- KMo6S12 (P-1): DFT (r2SCAN) bulk modulus 29 GPa
- CaMgS2 (R-3m): r²SCAN+rVV10 shallow-donor binding energy in the hydrogenic effective-mass approximation 60.2 meV, orbit radius of a donor electron in the hydrogenic model 9.7 Å, effective static dielectric constant seen by a point charge 12.1
- YAlI2Br4 (P-1): r²SCAN+D4 calculated density 3.77 g/cm³, formation energy ΔE_cp relative to the most competing phases 25 meV atom⁻¹
- Al2Te3 (P61), (11-29) surface: r²SCAN+rVV10 surface energy 0.52 J/m²